DFT-r2SCAN run on cubic ZrIrBi [#216] finished: max. phonon frequency = 214 1/cm, highest Γ-point LO phonon wavenumber = 201 1/cm, phonon band centre = 139 1/cm, Debye temperature from the mean phonon frequency = 267 K, widest phononic band gap = 20 1/cm, vibrational zero-point energy = 25.8 meV per atom
DFT-r2SCAN run on orthorhombic Tl2PbCu(NO2)6 [#69] finished: vibrational Helmholtz energy A_vib at 50 K = 79 meV per atom, vibrational Helmholtz energy A_vib at 100 K = 75 meV per atom, vibrational Helmholtz energy A_vib at 200 K = 57 meV per atom, vibrational Helmholtz energy A_vib at 298 K = 31 meV per atom, vibrational Helmholtz energy A_vib at 600 K = -82 meV per atom, vibrational Helmholtz energy A_vib at 1000 K = -283 meV per atom